hydroxylated α-quartz SiO$_2$(10$\bar{1}$0) with 7.6 vicinal Si–OH per nm², band of the antisymmetric Si-C stretch of CH3 bonded to Si (mixed with the rock of CH3 bonded to Si; one mode per cell) at the reacting site after the step O-H* + SiMe3(NMe2) → O-SiMe3* + HNMe2, 1.3 nm² surface cell by PBEsol (remark: such values missed their lab check in r2SCAN+rVV10; the product may have lower forms; less sure, as it couples to atoms that were held) -> harm. freq. 674 cm⁻¹
amorphous oxide with a metal composition of In:Ga:Zn = 2:1:3, O atom (bonded to 1 In and 2 Ga; 3.81 Å from the defect) at interstitial H (charge -1; as H on metal; nearest metals Zn at 1.7 Å, Ga at 1.8 Å, In at 2.6 Å, Ga at 3.0 Å and Zn at 3.0 Å) by r2SCAN (remark: not checked against measurements; a learned potential made the glass; usually not the lowest form at this charge; without the cell's charged background, about 0.2 eV higher per unit of positive charge; with the core hole its sign may differ) -> ΔE$_B$(O 1s, initial state) with respect to the pristine-film O average 0.17 eV, O 1s binding energy shift in the initial-state approximation, relative to the same atom without the defect -0.10 eV
rhombohedral perovskite AlLaO$_3$, Bi incorporated on the Al sublattice, using elemental reference phases for the atomic chemical potentials by rev-vdW-DF2 with HSE06 band edges (remark: not checked against measurements) -> defect formation enthalpy with the Fermi energy at midgap 9.69 eV, ground-state defect charge for E$_F$ − E$_V$ = E$_g$/2 1 e
a-InGaO (In:Ga = 1:2), O atom (bonded to 3 In and 1 Ga; 2.53 Å from the defect) at an O vacancy holding one H (charge +1; as H on metal; the missing O was bonded to 1 In and 2 Ga; nearest metals Ga at 1.7 Å, In at 2.2 Å, Ga at 2.4 Å, In at 3.2 Å and Ga at 3.6 Å) by LAK on r2SCAN geometries (remark: such values missed their lab check; a learned potential made the glass) -> electric quadrupole coupling constant C_Q of the O-17 nucleus 3.82 MHz
IrSi (#62), Br interstitial, alternative low-energy Br site with 4 Ir + 5 Si neighbours, host Si/Ir atoms pushed off their lattice sites, 1.07 Å from the closest ideal Ir site by RPBE on rescaled r2SCAN geometries (remark: not checked against measurements; the lowest interstitial has a host atom off its site, which may take a high barrier to reach; the small cell strains the interstitial, raising its energy) -> energy relative to the most stable r2SCAN site (Br with 6 Ir and 3 Si neighbors, host Si displaced off the lattice sites) excluding zero-point energy -0.14 eV
AlI3 adsorbed on Al/Sc-terminated Al3Sc(111) precovered with 2.5 Me-amd per nm², 2.03 nm² cell, Me-amd: N,N'-dimethylacetamidinate by RPBE//rev-vdW-DF2 (remark: the same calculation in rev-vdW-DF2 missed its lab check on clean surfaces; an adsorbed state may be short-lived; it may split as it lands; the clean surface's cell may differ in width) -> weakening of adsorption relative to the clean surface (positive if weaker) 0.98 eV
amorphous oxide with a metal composition of In:Ga:Zn = 1:4:1, O atom (bonded to 1 In, 1 Ga and 1 Zn; 2.64 Å from the defect) at an O vacancy holding two H (charge 0; as two H on metals; the missing O was bonded to 1 In, 1 Ga and 2 Zn; nearest metals Zn at 1.9 Å, Zn at 2.0 Å, In at 2.2 Å, Ga at 2.3 Å and Ga at 3.6 Å) by r2SCAN (remark: not checked against measurements; a learned potential made the glass; includes a lasting rearrangement of the glass; with the core hole its sign may differ) -> ΔE$_B$(O 1s, initial state) with respect to the pristine-film O average -0.25 eV, O 1s binding energy shift in the initial-state approximation, relative to the same atom without the defect -0.28 eV
an SnS-type monolayer of SnSiSSe (Si and Se above, Sn and S below), in a form with no polar shift, on its own relaxed lattice by LDA (remark: not checked against measurements) -> total energy with respect to the polar structure 36.80 meV per 4-atom cell
Si diffusion along the symmetric tilt grain boundary of hcp Ru with boundary plane (20$\bar{2}$1) and tilt axis [1$\bar{2}$10] by RPBE (remark: the same calculation in r2SCAN missed its lab check) -> Q ∥ [1$\bar{2}$10] (incl. any defect formation) 2.70 eV, Q ∥ [10$\bar{1}$$\bar{4}$] (incl. any defect formation) 3.85 eV, activation energy in the easiest direction minus the bulk value -1.32 eV, Q$_{gb}$ − Q$_v$ + E$_{seg}$ (minimum over directions, E$_{seg}$ < 0 for segregation) -1.96 eV
Si$_{40}$O$_{70}$ model of amorphous SiOₓ with x = 1.75, reaction Si-O + H2 → Si-H + H-O of one molecule with one Si-O bond, avg. over 3 typical bond sites by r2SCAN+rVV10 (remark: barely checked against measurements; the glass is a bond-switching model; probably about 0.2 eV too low, to judge by coupled cluster on molecules) -> ΔE‡ (relative to the separated gas molecule and glass) 2.76 eV, reaction barrier measured from the molecule's most stable state beside the bond 2.70 eV
monoclinic HfO$_2$, Cu interstitial complexed with Sc incorporated on the Hf sublattice, spin magnetic moments of 1 and 0 μB in charge states +1 and 0, respectively by HISS (remark: such values missed their lab check) -> photoluminescence linewidth at 0 K for recombination of a conduction-band electron with the defect in charge state +1 0.47 eV
rutile GeO$_2$ (#136), H interstitial complexed with Si incorporated on the Ge sublattice, charge +1, Cs symmetry, local vibrational mode: the 2nd highest of 4, a bend or wag of H across its bond to O by r2SCAN -> KE(defect H)/KE(mode) 0.96, angle between the c axis and the displacement of the defect H atom 90 deg
gaseous SiH3(CH2Ph), name: (benzyl)silane by binary-encounter-Bethe (BEB) theory on G0W0 levels//ωB97X-D3(BJ) (remark: this method missed its lab check) -> maximum total electron-impact ionization cross section 21.4 Å²
reactant complex of the gas-phase ligand exchange Ti(N(CH3)2)4 + AlI3 → Ti(N(CH3)2)3I + Al(N(CH3)2)I2, calculated as a singlet by ωB97X-D3(BJ) -> separation of the aluminum and nitrogen atoms between which the reaction forms a bond 1.92 Å, Al-N MBO (bond formed on reaction) 0.66
HfAl$_3$ (#139), off-stoichiometric, +0.2 at.% Hf, Strukturbericht D0_22 by RPBE + transition-state theory with r2SCAN vibrations (remark: the same calculation in r2SCAN missed its lab check on diffusion in compounds; a lower path may exist) -> diffusion activation energy Q of Al in the c direction at 300 °C (net atomic transport, not tracer) 2.50 eV, log10 D_Al (cm²/s) at 100 °C, ∥ c, net transport, not tracer -34.5, log10 D_Al (cm²/s) at 300 °C, ∥ c, net transport, not tracer -22.7, log10 D_Al (cm²/s) at 400 °C, ∥ c, net transport, not tracer -19.5
hydroxylated monoclinic ZrO2(-111), with 4.5 bridging OH per nm², reaction O-H* + ZrBr4 → O-ZrBr3* + HBr (first ligand exchange), 1.33 nm² cell by HSE06-D3(BJ)//r2SCAN+rVV10 (remark: not checked against measurements) -> E$_{ads}$ of the unreacted molecule (negative = bound) -3.63 eV, E(separated products) − E(separated reactants) -2.42 eV, energy of the adsorbed products relative to the separated reactants, before desorption -3.21 eV, energy required to desorb the gaseous product 0.79 eV